DFT results

Q: What does LAK give for B3 O6 Sc1 (space group #5) (remark: doubtful)?
A: The electron band mass is 2.55 m0.

Q: What does GGA-PBE give for Li5AgTe3 (space group P-62m) (remark: doubtful: the gap is so narrow that the bands may be inverted)?
A: The electron band mass is 0.52 m0.